Crystal & Case & Method & Remark & Theoretical minimum direct band gap [eV] & measured \\
\hline
chalcopyrite AgInTe$_{2}$ & +2.25% uniaxial strain along [110], other dimensions held & PBEsol+D3(BJ) & doubtful: the gap is so narrow that the bands may be crossed or inverted & 0.127 & unstrained AgInTe2 (I-42d): smallest direct gap 1.12 eV (300 K, absorption) \\